Computed values

formula  symmetry  system  functional  remark  result
MgHg2CdTe4  I-42m  (001) surface, ending in half a plane of Hg over 2 Te, from the bulk band edges  hybrid DFT (HSE06)  -  electron affinity 4.42 eV
PdGeSeS2  #12  N-for-S substitution, site 4i at 0.13 0 0.96  r2SCAN+rVV10 with HSE06 band edges  -  0–0 transition energy for electron capture starting from charge state 0 1.25 eV; lattice relaxation energy for electron capture by the 0 charge state 0.18 eV; mean phonon energy ħω for electron capture at q = 0 34 meV; lower limit on the Huang–Rhys factor for electron capture by a center of charge 0 5.3; classical barrier for nonradiative electron capture in the 0 charge state 1.61 eV; peak photon energy emitted if electron capture by the 0 charge state is radiative 1.07 eV
Be2TeSe  I-42d  F on Se's site  r2SCAN with HSE06 band edges  -  zero-phonon line (ZPL) for hole capture at q = 0 2.14 eV; relaxation energy E_rel (hole capture, initial charge 0) 0.77 eV; mean energy of the phonons coupled to hole capture by a centre of charge 0 40 meV; HR factor S, lower limit (h⁺ capture, charge state 0) 19.2; classical hole capture barrier (q = 0) 0.61 eV; PL band maximum ħω_max for radiative capture of a VBM hole in charge state 0 1.37 eV
Al2Te5  #36  -  hybrid DFT (HSE06)  -  theoretical single-layer band gap 1.91 eV
PdTiO4  #109  O interstitial, in equilibrium with the phases into which the crystal would decompose  r2SCAN with HSE06 band edges  further charges may be stable  formation energy E_f of the defect with charge 0 for a Fermi level at the top of the valence band 2.14 eV
A15 V3Au  Pm-3n  (100) surface, ending in V2Au over V  DFT (r2SCAN)  -  work function 4.36 eV
wurtzite-stannite Cu2MnGeSe4  -  (110)-oriented surface, terminated by MnSe over CuSe, from the bulk band edges  DFT (r2SCAN)  -  ionization potential 5.06 eV
KLaS2  R-3m  interstitial K, in the growth that favours it most  r2SCAN+rVV10 with HSE06 band edges  -  formation energy E_f of the defect with charge +1 for a Fermi level at the top of the valence band -1.47 eV; formation energy E_f of the defect with charge 0 for a Fermi level at the top of the valence band 1.94 eV
Ga3AlO6  R-3  Si on Ga's site, site 6c at 0 0 0.07, in the growth that favours it most  r2SCAN with HSE06 band edges  -  formation energy E_f of the defect with charge +1 for a Fermi level at the top of the valence band -2.86 eV; formation energy E_f of the defect with charge 0 for a Fermi level at the top of the valence band 2.40 eV
YZnPO  R-3m  P on O's site  r2SCAN with HSE06 band edges  -  trap level Et − Ev (0/-) 0.02 eV; trap depth Ec − Et (0/-) 2.02 eV
FeSnRuO6  #102  (110)-oriented surface, terminated by O (out of 3 O) over 2 O (out of 3 O) and Fe2Sn2Ru2O6  DFT (r2SCAN)  -  isotropic part of the surface stress tensor (positive for tension) 0.6 N/m
B0.077Al0.923As  #216  disordered solid solution  DFT (r2SCAN)  -  mean first-shell distance R for Al–As pairs 2.45 angstrom; mean first-shell distance R for B–As pairs 2.17 angstrom
1T-HfSe2  P-3m1  Ta on Hf's site  r2SCAN+rVV10 with HSE06 band edges  -  zero-phonon line (ZPL) for hole capture at q = 0 0.78 eV; relaxation energy E_rel (hole capture, initial charge 0) 0.22 eV; PL band maximum ħω_max for radiative capture of a VBM hole in charge state 0 0.56 eV; PL FWHM (300 K, hole capture, initial charge 0) 0.25 eV
K4B10O15(OH)4  #15  (110)-oriented surface, terminated by half a plane of O over H, O (out of B2O5), B (out of KB2OH), O (out of 3 O), half a plane of B, 2 O (out of 3 O), KBOH (out of KB2OH), B2O4 (out of B2O5), BH, B, half a plane of O and K2BO3, from the bulk band edges  DFT (r2SCAN)  -  electron affinity 1.78 eV
ordered ZnSnAs1.5P0.5  #5  neutral Sn vacancy, Sn-rich  r2SCAN+rVV10  ends as As on Sn's site beside a vacancy of As  formation energy E_f 2.10 eV
C20H20F6O4PS12  #2  neutral H vacancy, site 2i at 0.22 0.32 0.12, H-rich  r2SCAN+rVV10  -  formation energy E_f 1.53 eV
ordered Sr0.5Ca0.5O2  #5  (10-1)-oriented surface, terminated by 2 O over SrCa, from the bulk band edges  DFT (r2SCAN)  -  electron affinity 1.25 eV
ordered Hg0.5Cd0.5Te0.5Se0.5  #160  Li-for-Hg substitution  r2SCAN+rVV10 with HSE06 band edges  -  trap level Et − Ev (0/-) 0.03 eV; trap depth Ec − Et (0/-) 0.38 eV
alpha-quartz silicon(IV) oxide  -  S-for-O substitution paired with a K interstitial  hybrid DFT (HSE06)  S_O–K_i(+2) is lower with its parts further apart  E_bind for S_O⁺ + K_i⁺ → (S_O–K_i)²⁺ (positive means attraction) -0.99 eV
hexagonal lanthanum sesquioxide  #164  Zr-for-La substitution, in the growth that favours it most  r2SCAN with HSE06 band edges  further charges may be stable  formation energy E_f of the defect with charge +1 for a Fermi level at the top of the valence band -3.14 eV; formation energy E_f of the defect with charge -1 for a Fermi level at the top of the valence band 6.28 eV
Cs3NaPt2(CN)8·3H2O  #15  (11-1)-oriented surface, terminated by H over N2H and, on the other side, terminated by N over N and C  r2SCAN+rVV10  -  surface energy averaged over both terminations 0.22 J m⁻²; mean tensile surface stress averaged over in-plane directions 0.0 N/m
β-Mn-type Mo3Al2C  -  neutral C vacancy, C-rich  DFT (r2SCAN)  -  unrelaxed defect formation energy 1.00 eV; ΔM_tot 0.0 Bohr magnetons
nickel(II) pyrovanadate  #14  (001)-oriented surface, terminated by O (out of NiVO) over half a plane of O, NiV (out of NiVO) and O  r2SCAN+U  -  change in distance of the outermost O atoms from the slab midplane on relaxation 0.07 angstrom
Pb2(BO3)Br  #150  F-for-O substitution, in the growth that favours it most  r2SCAN with HSE06 band edges  further charges may be stable  formation energy E_f of the defect with charge +1 for a Fermi level at the top of the valence band -1.25 eV; formation energy E_f of the defect with charge 0 for a Fermi level at the top of the valence band 2.18 eV; formation energy E_f of the defect with charge -1 for a Fermi level at the top of the valence band 5.47 eV
Eu3Bi2S4F4  #139  (103)-oriented surface, terminated by S (out of SF) over Bi, F (out of SF) and Eu  r2SCAN+rVV10  -  γ_surf 0.61 J m⁻²
Sr2ZnMoO6  #87  Zn vacancy, in the growth that favours it most  r2SCAN with HSE06 band edges  further charges may be stable  formation energy E_f of the defect with charge +1 for a Fermi level at the top of the valence band 1.95 eV; formation energy E_f of the defect with charge 0 for a Fermi level at the top of the valence band 3.81 eV; formation energy E_f of the defect with charge -2 for a Fermi level at the top of the valence band 5.71 eV
ordered Hf0.25Ti0.75O2  #2  O interstitial, in the growth that favours it most  r2SCAN with HSE06 band edges  -  formation energy E_f of the defect with charge +2 for a Fermi level at the top of the valence band 1.20 eV; formation energy E_f of the defect with charge +1 for a Fermi level at the top of the valence band 1.82 eV; formation energy E_f of the defect with charge 0 for a Fermi level at the top of the valence band 3.06 eV; formation energy E_f of the defect with charge -1 for a Fermi level at the top of the valence band 5.49 eV; formation energy E_f of the defect with charge -2 for a Fermi level at the top of the valence band 7.29 eV
ordered Hf0.5Zr0.5O2  #7  Ta-for-Hf substitution paired with the O vacancy, an ordered alloy  hybrid DFT (HSE06)  -  trap level Et − Ev (3+/+) 3.55 eV; trap depth Ec − Et (3+/+) 2.03 eV; trap level Et − Ev (+/0) 4.51 eV; trap depth Ec − Et (+/0) 1.07 eV; trap level Et − Ev (0/-) 4.83 eV; trap depth Ec − Et (0/-) 0.76 eV
Zr8ON2  #12  (100)-oriented surface, terminated by Zr over Zr3N  DFT (r2SCAN)  -  γ_surf 1.88 J m⁻²
half-Heusler ScPdSb  -  Ge-for-Sb substitution  hybrid DFT (HSE06)  -  trap level Et − Ev (0/-) 0.02 eV; trap depth Ec − Et (0/-) 0.45 eV
ZnGaON  #29  Al-for-Zn substitution  hybrid DFT (HSE06)  -  trap level Et − Ev (+/0) 2.65 eV; trap depth Ec − Et (+/0) 0.03 eV
ordered CdSnSb0.5As1.5  #5  (100)-oriented surface, terminated by CdSn over 2 As  r2SCAN+rVV10  -  work function 4.19 eV